According to r²SCAN+rVV10, a full inhibitor layer of p-toluidine (bound by toluidine + OH* → C7H8N* + H2O) on amorphous HfO$_2$ with 6.7×10¹⁴ OH/cm² (1.19 nm² cell, 4.2 molecules per nm²) (remark: one patch of a glass that a learned potential made; the full layer is unfavourable at 200 °C and 100 Pa) has an average N-Hf bond length to the surface of 2.26 Å, an average C-Hf bond length to the surface of 2.74 Å, a Bader charge of the largest adsorbed moiety of a molecule, averaged over the molecules of -0.65 e and a dipole moment change per cell with respect to the uninhibited surface (positive end outward = positive) of -0.02 e Å.